Computed values

- low-density amorphous structure of InGaZnO4 at 4.75 grams per cubic centimetre, O atom (bonded to 2 Ga and 1 Zn; 3.11 Å from the defect) at interstitial H (charge +1; as a hydroxyl; nearest metals Ga at 2.4 Å, In at 2.6 Å, Zn at 2.8 Å, Ga at 3.2 Å and Zn at 3.3 Å): HSE06 on r2SCAN geometries (remark: such values missed their lab check; a learned potential made the glass) ¹⁷O C_Q 4.23 MHz